Simulation summary

compound, space group, case, functional, remark, principal ¹⁷O hyperfine value (smallest in size) [MHz], principal ¹⁷O hyperfine value (middle in size) [MHz], principal ¹⁷O hyperfine value (largest in size) [MHz], core-polarization part of the isotropic ¹⁷O hyperfine coupling [MHz]
monoclinic Ga2O3, -, "Li_Ga–N_O pair, charge +1, spin 1, on the Ga site with 4 O at a mean 1.84 Å and the O site with 3 Ga at a mean 1.91 Å, about C1 symmetry, nucleus: O with 3 Ga at 1.84 to 1.92 Å, 2.61 Å from the atom with the most spin", HSE06, -, -5.56, -5.93, -12.6, 1.61
monoclinic HfO2, "P21/c, #14", "Al_Hf–Ti_Hf pair, charge 0, spin 1/2, about C1 symmetry, nucleus: O with 3 Hf at 2.02 to 2.16 Å, 2.97 Å from the atom with the most spin", HSE06, "a lower, rearranged state exists", 0.37, 0.66, -10.2, 2.88
hafnium zirconium oxide (HfZrO4), "Pc, #7", "C_O–Y_Zr pair, polar orthorhombic phase, Hf and Zr in alternate (001) planes, charge 0, spin 1/2, on the O site with 2 Hf and 1 Zr at a mean 2.11 Å, about C1 symmetry, nucleus: O with 1 Zr at 2.00 Å, 1 Hf at 2.05 Å and 1 Y at 2.28 Å, 2.81 Å from the atom with the most spin", HSE06, this charge is never the stable one, -3.89, -4.28, -11.7, 1.55
periclase (MgO), -, "Ag_Mg, charge 0, spin 1/2, about D4h symmetry, nucleus: O with 5 Mg at 1.99 to 2.12 Å and 1 Ag at 2.26 Å, 2.26 Å from the atom with the most spin, mean of 4 alike", HSE06, -, -4.75, -4.79, -28.3, 6.08
sapphire (Al2O3), -, "Ga_Al–Cu_i pair, charge 0, spin 1/2, about C3 symmetry, nucleus: O with 3 Al at 1.80 to 1.90 Å and 1 Cu at 2.16 Å, 2.31 Å from the atom with the most spin, mean of 3 alike", HSE06, this charge is never the stable one, -128, -128, -181, 12.5
quartz (SiO2), "P3221, #154", "S_O–O_i pair, charge +1, spin 1/2, about C1 symmetry, nucleus: O with 2 Si at 1.59 to 1.63 Å, 2.93 Å from the atom with the most spin", HSE06, -, 0.44, 0.66, -6.89, 1.82
m-ZrO2, -, "Ta_Zr–Y_Zr pair, charge +1, spin 1/2, about C1 symmetry, nucleus: O with 3 Zr at 2.06 to 2.16 Å, 2.69 Å from the atom with the most spin", HSE06, -, 1.68, 2.07, -11.7, 3.69